Computed values

Within HSE06, SrInGaSe$_4$ [I222, orthorhombic] (remark: doubtful: it includes the strain energy of another functional's geometry) is found to have a mixing enthalpy with respect to I422 SrIn$_2$Se$_4$ and I422 SrGa$_2$Se$_4$ of 2.515 meV per atom.